First-principles data

WSSe in P-3m1, sheet, 1 layer
functional: LDA+SOC
remark: doubtful
ionization energy: 5.1 eV

RuNiAl6 in P-6m2, (11-20) surface, 10.4 Å film
functional: DFT-LDA
mean distance to the nearest neighbour: 2.431 Å
distance between the film's outermost nuclei: 8.725 Å
shortest distance between two atoms: 2.285 Å

Cu2Al3, (0001) film, about 10 Å thick, with Sn for the outermost Al
functional: DFT (PBEsol)
remark: doubtful
density of states within about 0.2 eV of the Fermi level: 0.214 states/eV per atom

N₂WZr in P6̄m2, (112̄0) surface plane, 5.5 Å thick film
functional: r2SCAN+rVV10
work function: 3.2 eV

CrO₂, (001) slab, thickness: approx. 7 Å
functional: WC
magnetic moment: 0.7 μB per atom

2H-MoTe₂, 2D sheet, 3 monolayers
functional: HSE06@PBE
calculated band gap: 1.2 eV
expt.: MoTe2 (P63/mmc): optical gap = 1.1 eV (monolayer, direct)

MnCoB2 in Pmn21, (100) surface, 4.5 Å film
functional: DFT (PBEsol)
density of states within about 0.2 eV of the Fermi level: 0.545 states/eV per atom
spin polarisation near the Fermi level: -43.30 %
largest spin moment on one atom: 2.413 μB

Ga in Cmce
functional: DFT-LDA
density of states within about 0.2 eV of the Fermi level: 0.214 states/eV per atom

natisite-type GeLi₂O₅Ti
functional: DFT-LDA
remark: doubtful: it includes the strain energy of another functional's geometry
formation energy: -2.6 eV per atom

InGaNAs in R3m
functional: PET-OMat-S (machine-learned potential)
lowest optical phonon at the zone centre (negative if imaginary): 70.14 cm⁻¹

FeMnNi in I4mm, (110) surface plane, 8.6 Å thick film
functional: r2SCAN+rVV10
density of states within about 0.2 eV of the Fermi level: 0.676 states/eV per atom
spin polarisation near the Fermi level: -44.94 %
largest spin moment on one atom: 4.003 μB

ordered Ta₀.₅Nb₀.₅N, (101̄0) slab, thickness: approx. 10 Å
functional: DFT (PBE)
work function: 4.2 eV